Simulation summary

Task: estimate the BEEF-vdW result for the monoclinic Cu₂FeSc₈ (110) surface (space group C2/m) (13.4-Å-thick slab).
Answer: density of states N(E) averaged over approximately EF ± 0.2 eV 1.084 states/eV per atom

Q: What does DFT-PBEsol give for the tetragonal CaP₂Pd₄ (001) surface (space group P4₂/mnm) (9.2-Å-thick slab)?
A: The density of states N(E) averaged over approximately EF ± 0.2 eV is 0.572 states/eV per atom.

Task: estimate the hybrid DFT (HSE06) result for Ta2WGe6 (space group C222).
Answer: density of states N(E) averaged over approximately EF ± 0.2 eV 0.207 states/eV per atom

Task: estimate the PBEsol+D3(BJ) result for rock-salt GaP (space group Fm3̄m).
Answer: density of states N(E) averaged over approximately EF ± 0.2 eV 0.535 states/eV per atom and average band velocity magnitude at EF 8.266 10⁵ m/s

Q: What does DFT (r2SCAN) give for a (10-10) film of Sc3Ru2Ir (about 8 Å thick ({211} on the underlying cubic axes), with Pt for the outermost Ir)?
A: The density of states N(E) averaged over approximately EF ± 0.2 eV is 0.501 states/eV per atom.

Q: What does DFT-PBEsol give for the (100) surface of Sc4CNO2 (space group I4/mmm) (9.0 Å film)?
A: The density of states N(E) averaged over approximately EF ± 0.2 eV is 0.158 states/eV per atom.

Task: estimate the mTASK result for the tetragonal NbTi₂ (001) surface (space group I4/mmm) (13.1-Å-thick slab).
Answer: density of states N(E) averaged over approximately EF ± 0.2 eV 1.585 states/eV per atom

Task: estimate the DFT (r2SCAN) result for the tetragonal AlIn₄Mg₅ (101) surface (space group P4/mmm) (9.4-Å-thick slab) (remark: doubtful).
Answer: density of states N(E) averaged over approximately EF ± 0.2 eV 0.445 states/eV per atom

Q: What does vdW-DF-C09 give for the rhombohedral AgPt₄ (101̄1) surface (space group R3̄m) (7.2-Å-thick slab)?
A: The density of states N(E) averaged over approximately EF ± 0.2 eV is 1.395 states/eV per atom.

Q: What does AM05 give for L21 GaHfNi₂?
A: The density of states N(E) averaged over approximately EF ± 0.2 eV is 0.701 states/eV per atom and the average band velocity magnitude at EF is 3.545 10⁵ m/s.

Task: estimate the hybrid DFT (HSE06) result for the tetragonal AuTiZr₂ (110) surface (space group P4/mmm) (4.4-Å-thick slab).
Answer: density of states N(E) averaged over approximately EF ± 0.2 eV 0.949 states/eV per atom

Q: What does DFT-PBEsol give for a (11-20) film of Hf4InC2Sb (about 8 Å thick (on the ordered crystal's own axes), with Bi for the outermost Sb)?
A: The density of states N(E) averaged over approximately EF ± 0.2 eV is 0.539 states/eV per atom.